Calculated properties

r2SCAN run on ZrPt₂Zn₃ (P6/mmm) finished: volume = 16 Å^3/atom
r²SCAN+rVV10 run on CaTe₂ (Pa3̄) finished: splitting of the top two valence bands = 0.00 eV